Computed values

Formula	Space group	Case	Functional	Remark	Total (electronic + ionic) dielectric constant
Sn2TaNbO7	Cm, no. 8	uniaxial strain ∥ [001]: +2%	DFT (PBEsol)	-	36.1
ordered Rb0.8Na0.2H	R-3m, no. 166	-	DFT (PBEsol)	-	14.0
Cs2CaCd2Se4	C2/m, no. 12	biaxial ε∥ = -2%, (010) plane	DFT (PBEsol)	-	10.9
scandium vanadate	P2/c, no. 13	uniaxial strain ∥ [010]: -0.8%	DFT (PBEsol)	doubtful: two programs disagree under PBEsol	34.0
K4H2ClBr	P2/m	-	DFT (r2SCAN)	-	6.3
CsIrTe2	R-3m, no. 166	-	r²SCAN+D3(BJ)-ATM	doubtful	13.0
YCuOTe	P4/nmm	-	DFT (PBEsol)	-	19.6
ordered Mg0.5Cd0.5O	R-3m, no. 166	-	DFT (r2SCAN)	-	14.4
TeS	P1, no. 1	biaxial ε∥ = -3%, (001) plane	DFT (r2SCAN)	doubtful: it relaxed to a cell whose proportions differ from the given one's by over 8%	14.4
YBO2S	Cmc21	-	r²SCAN+D3(BJ)	-	9.0
In2ZrF6	C2/m, no. 12	uniaxial strain ∥ [100]: -2%	DFT (r2SCAN)	doubtful: the cell may not be fully relaxed	22.7
MgZn5O6	P-3m1, no. 164	-	r²SCAN+D4	-	20.3
Mg2SnSiO6	C2/m	-	DFT (PBEsol)	-	18.8
SrCoO6Br	P312, no. 149	uniaxial strain ∥ [0001]: +0.5%	DFT (r2SCAN)	-	10.1
La2S2Po	C2/m, no. 12	-	DFT (PBEsol)	-	16.1
zinc-blende beryllium sulfide	-	under 1.5 GPa	DFT (PBEsol)	-	7.2